r2SCAN+U and HSE06 predicts that MnZrSnO6 in P42nm has an ε∞ of 5.24, an ε_ion of 14.5, a refractive index of 2.29, a birefringence Δn of 0.139, an optical reflectivity at photon energies below Eg of 0.154 and an electronic polarizability αe of 14.3 Å³ per formula unit.
r2SCAN gives Sr4IrO6 in R-3c a net magnetic moment μ of 0.09 μ_B/atom.
r2SCAN predicts that Y4Al2O9 in P21/c (at 600 K) has an a-axis lattice thermal conductivity of 2.2 W m⁻¹ K⁻¹, a κ_lat (b axis) of 2.0 W m⁻¹ K⁻¹ and a lattice thermal conductivity κl in the c direction of 1.8 W m⁻¹ K⁻¹.
r2SCAN+rVV10 gives monoclinic PtGe₂Te₂S₂ in C2/m (at 300 K) an a-axis lattice thermal conductivity of 13 W m⁻¹ K⁻¹, a κ_lat (b axis) of 18 W m⁻¹ K⁻¹ and a lattice thermal conductivity κl in the c direction of 4.1 W m⁻¹ K⁻¹.
r2SCAN with spin–orbit coupling gives positive charge carriers (holes) in monoclinic tricalcium tellurate in P2₁/c a maximum power factor divided by relaxation time at 300 K of 18 ×10¹⁰ W/(m K² s), a maximum power factor divided by relaxation time at 600 K of 20 ×10¹⁰ W/(m K² s) and a maximum power factor divided by relaxation time at 900 K of 20 ×10¹⁰ W/(m K² s).
r2SCAN+U+rVV10 gives Tutton salt Tl₂Mn(SO₄)₂·6H₂O a Tl RMS displacement per axis at 0 K of 0.048 Å, a Mn RMS displacement per axis at 0 K of 0.053 Å, a H RMS displacement per axis at 0 K of 0.139 Å, a S RMS displacement per axis at 0 K of 0.051 Å and an O RMS displacement per axis at 0 K of 0.076 Å.
r2SCAN predicts that monoclinic copper cadmium aluminum sulfide CuCdAlS₃ in Cm has a cv at 298 K of 0.444 J/g·K.
r2SCAN gives trigonal AlSiP in P3m1 an Al-projected ⟨ωph⟩ of 309 cm⁻¹, a Si-projected ⟨ωph⟩ of 331 cm⁻¹ and a P-projected ⟨ωph⟩ of 307 cm⁻¹.